DFT results

ScCu2Co (P4/mmm), at the lattice parameters of ScIr2Co by HSE => calculated band gap Eg 0.00 eV
ordered Ge0.875Si0.125 (Cm), +2.25% uniaxial strain parallel to [100] by GFN1-xTB (tight binding) (remark: doubtful: the gap is so narrow that the bands may be crossed or inverted) => calculated band gap Eg 0.05 eV
CsTaN2O8 (C2/m) by HSE => calculated band gap Eg 3.62 eV
Mg2IrZnO6 (R3) by MS1 (remark: doubtful: the cells may be in different spin or electronic states, so their differences needn't come from the stated change) => calculated band gap Eg 0.00 eV
CuSb2PtO6 (R3) by r²SCAN => calculated band gap Eg 0.00 eV
Ge2Si11C (Imm2), external pressure of 6 GPa by SCAN+rVV10 => calculated band gap Eg 0.00 eV
Li2HgGeS2Se2 (Fmm2), -1% isotropic strain within the (001) plane by HSE => calculated band gap Eg 2.18 eV
HfZr2CrC4 (P-1), chemically ordered, C2/m by HSE03 => calculated band gap Eg 0.00 eV
CSe2 (P42/mnm) by rVV10 => calculated band gap Eg 1.90 eV
C4H6O2 (Fdd2), external pressure of 4 GPa by DFT-LDA => calculated band gap Eg 4.48 eV
ordered CrS1.5Se0.5 (P3m1), +1% isotropic strain within the (0001) plane by PBEsol+DMFT => calculated band gap Eg 0.00 eV
CaAgAs (P63mc) by DFT-LDA => calculated band gap Eg 0.21 eV
AlF3 (Pm-3m) by TASK => calculated band gap Eg 11.33 eV [measured: AlF3 (R-3c): band gap = 11.0 eV (approximate value)]
Hf2N (I41/amd), +0.8% uniaxial strain parallel to [110] by r²SCAN => calculated band gap Eg 0.00 eV
Cs3K2AuAs2 (R-3m) by DD-PBE0 => calculated band gap Eg 1.50 eV
TiAgCu2 (Pmm2), at the lattice parameters of CoAgCu2 by HSE03 => calculated band gap Eg 0.00 eV
Mn3Si2Te6 (P-31c), external pressure of 1.5 GPa by HSE (remark: not the ground state) => calculated band gap Eg 0.00 eV
Mg4BC (P3m1) by HSE => calculated band gap Eg 0.00 eV
Cu2ZnPbS4 (Ama2) by HSE => calculated band gap Eg 0.00 eV
Pb6Mg4Se4TeS5 (Pm) by HSE => calculated band gap Eg 0.92 eV
In2Ga2PSb3 (P-4m2) by GGA-PBEsol => calculated band gap Eg 0.00 eV
ScIn2Se4 (Imma) by r²SCAN => calculated band gap Eg 0.00 eV
C10H6O2 (P-1) by DD-r²SCANH => calculated band gap Eg 4.98 eV
3R-CuCNS, uniaxial [11-20] strain of +1.6%, laterally clamped by GGA-PBEsol => calculated band gap Eg 2.14 eV [measured: CuCNS (β, R3m): optical gap = 3.6 eV (p-type, absorption edge at 345 nm, diffuse reflectance)]